DFT results

Hf3Si3N8 [C2], point defect V_{Si}⁰ (site 2 of 2), 28-atom cell | BLYP (remark: doubtful: the moment doesn't fit the electron count, so bands are partly filled on this k-mesh) | net spin moment of the cell: 1.852 μB | largest spin moment on one atom: 0.372 μB
francium yttrium oxide FrYO2 [P63/mmc], point defect O_{i}⁰, 32-atom cell | PBEsol | net spin moment of the cell: 2 μB | largest spin moment on one atom: 0.896 μB
Cd3ZnSeTe3 [Pmm2], Sb substituting for Cd (next to 1 Se and 3 Te), 1 in 12 | PBEsol+D3(BJ) (remark: doubtful: the moment doesn't fit the electron count, so bands are partly filled on this k-mesh) | net spin moment of the cell: 0.750 μB | largest spin moment on one atom: 0.172 μB
yttrium scandium nitride YScN2 [Pmmm], point defect V_{Y}⁰ (site 1 of 2), 24-atom cell | WC (remark: doubtful: the moment doesn't fit the electron count, so bands are partly filled on this k-mesh) | net spin moment of the cell: 0.613 μB | largest spin moment on one atom: 0.173 μB
potassium gallium bromide K4GaBr5 [I4], point defect V_{Br}⁰ (5-fold site), 30-atom cell | SCAN+rVV10 | net spin moment of the cell: 0.999 μB | largest spin moment on one atom: 0.166 μB
magnesium zinc tin oxide MgZnSnO4 [Cm], point defect V_{Sn}⁰ (6-fold site), 28-atom cell | optB88-vdW (remark: doubtful: the moment doesn't fit the electron count, so bands are partly filled on this k-mesh) | net spin moment of the cell: 2.814 μB | largest spin moment on one atom: 0.561 μB
strontium vanadium nitride Sr3VN3 [Cmcm], point defect Vac_{V}⁰, 28-atom cell | PBEsol | net spin moment of the cell: 3 μB | largest spin moment on one atom: 0.445 μB
WSTe [P-6m2], point defect H_{i}⁰, 24-atom cell | rVV10 (remark: doubtful: the moment doesn't fit the electron count, so bands are partly filled on this k-mesh) | net spin moment of the cell: 0.506 μB | largest spin moment on one atom: 0.084 μB
cesium mercury tin telluride Cs2HgSnTe4 [I-42m], point defect Au_{Hg}, 1 in 4 | rMS-RPBEl | net spin moment of the cell: 0.997 μB | largest spin moment on one atom: 0.171 μB
chromium gallium titanium selenide Cr3GaTiSe8 [R3m], point defect V_{Se}⁰ (next to 3 Cr), 26-atom cell | r2SCAN+rVV10 | net spin moment of the cell: 19.92 μB | largest spin moment on one atom: 3.387 μB
As2Se3 [C2/m], point defect Ru_{As} (6-fold site), 1 in 12 | LDA (remark: doubtful) | net spin moment of the cell: 0.437 μB | largest spin moment on one atom: 0.199 μB
cesium yttrium manganese bromide CsYMnBr6 [P312], point defect Ba_{Cs}, 1 in 6 | r2SCAN | net spin moment of the cell: 29 μB | largest spin moment on one atom: 4.523 μB
NaLiH2S2 [C2], point defect I_{S}, 1 in 8 | PBEsol+D3(BJ) (remark: doubtful) | net spin moment of the cell: 0.333 μB
Sr2H3B5O11 [C2], point defect F_{O} (site 6 of 6), 1 in 22 | LDA (remark: doubtful) | net spin moment of the cell: 0.000 μB | largest spin moment on one atom: 0.000 μB
Gd2NCl3 [Pbcn], point defect V_{Cl}⁰ (8-fold site), 24-atom cell | PBEsol (remark: doubtful) | net spin moment of the cell: 55.83 μB | largest spin moment on one atom: 6.823 μB
intermetallic CoAl11 [P-3m1], point defect B_{i}⁰, 48-atom cell | r2SCAN (remark: doubtful) | net spin moment of the cell: 3.803 μB